Calculated properties

crystal; space group; theory; result
AgCdGaTe₃; #8; r²SCAN+rVV10; magnetic moment per atom 0.00 Bohr magnetons per atom
triclinic neodymium orthoborate; -; r2SCAN meta-GGA; formation energy -3.29 eV/atom